DFT results

Task: estimate the detailed balance with unit sticking on rev-vdW-DF2 result for NH3 adsorbed on Si-terminated IrSi(011) (axes b < a < c) (remark: this method missed its lab check on binding energies).
Answer: lg(k_des/s⁻¹) at T = 200 °C 3.1, lg(k_des/s⁻¹) at T = 300 °C 5.2 and lg(k_des/s⁻¹) at T = 400 °C 6.7

Q: What does optB88-vdW//r2SCAN+rVV10 give for MoO2Cl2 adsorbed on a full inhibitor layer of (dimethylamino)trimethylsilane (bound by SiMe3(NMe2) → SiC5H14N* + ½ H2; 2.0 per nm²), less one molecule per cell, on bare Co(0001) slab (lateral cell area: 1.47 nm²) (remark: not checked against measurements)?
A: The adsorption energy of the intact molecule, negative when bound is -2.57 eV.